{"formula": "GaInSe2Te2", "sg": "P1", "xc": "mBEEF", "calculated energy band gap [eV]": 1.10}
{"formula": "Al2PAs", "sg": "I-42d", "xc": "r2SCAN+D3(BJ)-ATM", "calculated energy band gap [eV]": 1.83}
{"formula": "BeLiAs(11-20) surface", "sg": "P6_3mc", "case": "slab thickness = 3.8 Å", "xc": "HISS", "calculated energy band gap [eV]": 1.96}
{"formula": "Ni5Si(001) surface", "sg": "Pmmn", "case": "slab thickness = 9.8 Å", "xc": "HSE06", "calculated energy band gap [eV]": 0.00}
{"formula": "TiNi(100) surface", "sg": "Pnma", "case": "slab thickness = 10.2 Å", "xc": "HSEsol", "calculated energy band gap [eV]": 0.00, "measured": "bulk TiNi (austenite, Pm-3m): band gap 0 eV (metallic, no gap)"}
{"formula": "NbW3Mo", "sg": "Fmm2", "case": "(010) surface, 4.5 Å film", "xc": "PBEsol", "calculated energy band gap [eV]": 0.00}
{"formula": "SnHgCs2Te4", "sg": "I-42m", "xc": "LDA", "calculated energy band gap [eV]": 0.78}
{"formula": "Zn4Pt5Mg(101) surface", "sg": "P4/mmm", "case": "slab thickness = 8.5 Å", "xc": "HSE06", "calculated energy band gap [eV]": 0.00}
{"formula": "Hf2Sc3N4(001) surface", "sg": "C2/m", "case": "slab thickness = 13.4 Å", "xc": "HSE06", "calculated energy band gap [eV]": 0.00}
{"formula": "SnZrBr6", "sg": "C2/m", "case": "sheet, 1 layer", "xc": "HISS+SOC", "calculated energy band gap [eV]": 3.02}
{"formula": "Si3CGe2", "sg": "P3m1", "xc": "rev-vdW-DF2", "calculated energy band gap [eV]": 0.00}
{"formula": "HfNa2I6", "sg": "R-3", "xc": "rev-vdW-DF2", "calculated energy band gap [eV]": 2.13}